crystal; symmetry; system; method; remark; result
the reaction CCHCCO* → CCHC* + CO* on Ru(10-11); -; -; RPBE//rev-vdW-DF2; -; E_TS − E_IS, with the adsorbed reactant as initial state 0.32 eV
gaseous CH3NHC(CH)CH3; -; -; ωB97M-V//ωB97X-D3(BJ); not checked against measurements; adiabatic electron affinity (EA_a) 0.83 eV
single Al atom on freestanding 1T-SnS2 monolayer with two S vacancies at nearest sites on opposite faces; -; -; rev-vdW-DF2 on r2SCAN+rVV10 geometries; the same calculation in r2SCAN+rVV10 missed its lab check; "binding energy at the most stable site, relative to the free atom (positive = bound) 3.61 eV; relative energy of the permeation transition state (reference: isolated atom) -1.79 eV; ΔE_min (ref. adatom on pristine sheet) 0.06 eV; transition-state energy of through-layer migration, adatom on the pristine layer as reference 1.88 eV"
cubic scandium trialuminide; Pm-3m, #221; C bound to the Al vacancy; r2SCAN; not checked against measurements; "base-10 logarithm of the number of vacancies per host atom needed to bind half of the carbon atoms at 100 °C -2.3; base-10 logarithm of the number of vacancies per host atom needed to bind half of the carbon atoms at 400 °C -1.6; base-10 logarithm of the number of vacancies per host atom needed to bind half of the carbon atoms at 800 °C -1.3"
electron-induced loss of a singly charged fluorine cation from gas-phase IrHF2 leaving neutral IrHF and 2 free electrons; -; -; CCSD(T)//ωB97X-D3(BJ); "not checked against measurements; a ground state's spin is unsure"; thermochemical onset at 0 K 22.09 eV
the gas-phase dissociation AlH(tBu) → Al(tBu) + H; -; -; PBE0-D3(BJ)//ωB97X-D3(BJ); not checked against measurements; bond dissociation energy at 0 K 2.03 eV
hexagonal HfRuSi; P-62m, #189; relaxed using the r2SCAN functional; r2SCAN + Boltzmann transport with a constant mean free path; "this method missed its lab check; so anisotropic that a polycrystal's value can lie far from the mean"; "normal Hall coefficient at 295 K (low field along a, negative for n-type conduction) -3.32 ×10⁻¹⁰ m³/C; ordinary weak-field Hall coefficient at 295 K with the field along the c axis (negative for electron-like carriers) -7.07 ×10⁻¹⁰ m³/C; ordinary Hall effect (OHE) coefficient averaged over orientations at 295 K (weak field, negative for electrons) -4.57 ×10⁻¹⁰ m³/C"
hydrogenated amorphous silicon nitride (SiN:H) with 20% H (modelled as Si44N62H26); -; one H2 molecule; transition-state theory on PBE0-D3(BJ) on r2SCAN+rVV10 geometries; "not checked against measurements; the glass is a bond-switching model; uncertain by an order of magnitude or more; a real film may be far more permeable"; "log10 permeability in mol/(m s Pa) at 25 °C (dilute-gas limit, median of 5 cells) -28.9; log10 permeability in mol/(m s Pa) at 200 °C (dilute-gas limit, median of 5 cells) -23.2; log10 permeability in mol/(m s Pa) at 400 °C (dilute-gas limit, median of 5 cells) -20.3"
monoclinic HfO2; P21/c; interstitial N, charge +1; r2SCAN; such values missed their lab check; "initial-state ΔBE(O 1s) vs. defect-free crystal (single atom at r = 2.9 Å from defect center) 0.41 eV; initial-state ΔBE(O 1s) vs. defect-free crystal (single atom at r = 3.1 Å from defect center) 0.28 eV; initial-state ΔE_B(O 1s), defective minus perfect crystal, for a single atom 3.2 Å from the defect centre (lower signed value of 2 site types there) 0.14 eV; initial-state O 1s core-level shift (CLS, binding-energy scale) from pristine bulk for one atom in the shell 3.2 Å from the defect center, higher in value of the shell's 2 site classes 0.23 eV; initial-state ΔBE(O 1s) vs. defect-free crystal (single atom at r = 3.9 Å from defect center) 0.36 eV; initial-state ΔBE(O 1s) vs. defect-free crystal (single atom at r = 4.8 Å from defect center) 0.36 eV"
amorphous Ga-Zn-O with Ga:Zn = 1:1; -; "Ga atom (bonded to 5 O; to 4 O without the defect; 3.71 Å from the defect) at an O vacancy (charge +2; the missing O was bonded to 1 Ga and 3 Zn; nearest metals Ga at 2.1 Å, Zn at 2.2 Å, Zn at 2.2 Å, Zn at 2.2 Å and Ga at 3.0 Å)"; HSE06 on r2SCAN geometries; "such values missed their lab check; a learned potential made the glass; includes a lasting rearrangement of the glass"; nuclear quadrupole coupling constant C_Q of ⁷¹Ga -27.5 MHz
CuAl2; I4/mcm; free-standing 0.57 nm thick (110) film, 5 atomic layers, both faces Al-terminated and cut 1.35 Å above the next Al layer, 300 K, current along [1-1-1]; PBEsol on rescaled r2SCAN geometries; not checked against measurements; "ballistic electrical conductance per unit width with a rigid -0.2 eV shift of the Fermi level 6.95 G₀/nm; ballistic electrical conductance per unit width with a rigid -0.1 eV shift of the Fermi level 7.31 G₀/nm; ballistic electrical conductance per unit width with a rigid +0.1 eV shift of the Fermi level 7.55 G₀/nm; ballistic electrical conductance per unit width with a rigid +0.2 eV shift of the Fermi level 6.96 G₀/nm"
amorphous mixed oxide of indium, gallium and zinc in the atomic proportions 2:1:1; -; "In atom (bonded to 6 O; 2.56 Å from the defect) at an O vacancy (charge +2; the missing O was bonded to 3 In and 1 Zn; nearest metals In at 2.2 Å, In at 2.6 Å, Zn at 2.7 Å, In at 2.7 Å and In at 3.3 Å)"; r2SCAN; "not checked against measurements; a learned potential made the glass; includes a lasting rearrangement of the glass; without the cell's charged background, about 0.2 eV higher per unit of positive charge; with the core hole its sign may differ"; "In 1s binding energy shift in the initial-state approximation, relative to the In mean in the pristine film 0.76 eV; initial-state indium 1s core-electron binding energy minus that of the same atom without the defect 0.26 eV"